[r²SCAN] La3CuO6 (Cmc21): 5d-projected electron count per La site in the occupied bands = 1.1, La 5d-band center vs. VBM (occupied states) = -2.40 eV, 4f-projected electron count per La site in the occupied bands = 0.2, La 4f-band center vs. VBM (occupied states) = -1.49 eV, 3d-projected electron count per Cu site in the occupied bands = 9.0, Cu 3d-band center vs. VBM (occupied states) = -3.36 eV